First-principles data

| compound | space group | system | measured | method | remark | result |
|---|---|---|---|---|---|---|
| rhombohedral CdZn4S4Se | #160 | -3.6% uniaxial strain parallel to [11-20] | - | PBEsol | - | strain energy Es 7.218 meV atom⁻¹; uniaxial stress (+ tensile, − compressive) -2.983 GPa |
| orthorhombic FeNbO4 (iron orthoniobate) | #65 | - | - | PBE | not the ground state | net spin moment 0.8 μB per atom |
| monoclinic Cu3CdGe4O8 | #6 | - | - | PBEsol | - | D(E) averaged from about 0.4 eV below to about 0.4 eV above EF 0.474 states/eV per atom |
| Bi2Se2Te | - | two-dimensional crystal | - | PBEsol+D3(BJ) | - | electron affinity 4.6 eV |
| gamma-Zn3P2O8 | #14 | ε = +2% along [010], all other strain components zero | - | PBEsol | - | electron effective mass 0.43 m_e |
| trigonal RuIr2Co3 | #156 | - | - | PW91 | - | D(E) averaged from about 0.2 eV below to about 0.2 eV above EF 1.069 states/eV per atom; spin polarization near EF -8.93 %; maximum site-projected spin moment 1.769 Bohr magnetons |
| rhombohedral CdSnP2 (cadmium tin phosphide) | #160 | - | CdSnP2 (I-42d): formation enthalpy -0.233 eV/atom | PET-MAD-S 1.6 (machine-learned potential) | - | formation energy per atom -0.1 eV/atom |
| GaAl3Sb2As2 | Amm2 | - | - | MACE-MPA-0 (machine-learned potential) | - | Hill-averaged shear modulus GH 28.31 GPa; E_VRH 73.08 GPa; ν_VRH 0.291; HV (empirical estimate) 4.275 GPa; longitudinal acoustic velocity (polycrystalline average) 4.742 km/s; polycrystalline transverse sound velocity 2.575 km/s |